Simulation summary

Task: estimate the r2SCAN meta-GGA result for hexagonal Zr<sub>6</sub>Bi<sub>2</sub>P (P-62m).
Answer: plasma energy ħω_p 2.28 eV, root-mean-square Fermi velocity 2.54 ×10⁵ m/s, bulk resistivity × electron mean free path 25.9 ×10⁻¹⁶ Ω m², minimum unscreened plasma frequency 2.00 eV, highest plasma frequency ω<sub>p</sub> in any direction 2.75 eV and product of resistivity and electron mean free path along the most favourable axis 16.9 ×10⁻¹⁶ Ω m²

Q: What does r2SCAN meta-GGA give for cubic NiCo<sub>5</sub>Te<sub>8</sub> (F-43m)?
A: The plasma energy ħω_p is 2.21 eV, the root-mean-square Fermi velocity is 3.36 ×10⁵ m/s, the bulk resistivity × electron mean free path is 36.8 ×10⁻¹⁶ Ω m² and the spin polarization of the current is 39 %.

Task: estimate the r2SCAN meta-GGA result for orthorhombic Lu<sub>2</sub>Mo<sub>3</sub>Si<sub>4</sub> (Pnma).
Answer: plasma energy ħω_p 0.85 eV, root-mean-square Fermi velocity 1.43 ×10⁵ m/s, bulk resistivity × electron mean free path 107 ×10⁻¹⁶ Ω m², minimum unscreened plasma frequency 0.74 eV, highest plasma frequency ω<sub>p</sub> in any direction 0.93 eV and product of resistivity and electron mean free path along the most favourable axis 85.3 ×10⁻¹⁶ Ω m²

Q: What does r2SCAN meta-GGA give for tetragonal SrLaPt<sub>2</sub> (P4/mmm)?
A: The plasma energy ħω_p is 4.79 eV, the root-mean-square Fermi velocity is 7.40 ×10⁵ m/s, the bulk resistivity × electron mean free path is 16.8 ×10⁻¹⁶ Ω m², the minimum unscreened plasma frequency is 4.71 eV, the highest plasma frequency ω<sub>p</sub> in any direction is 4.83 eV and the product of resistivity and electron mean free path along the most favourable axis is 16.6 ×10⁻¹⁶ Ω m².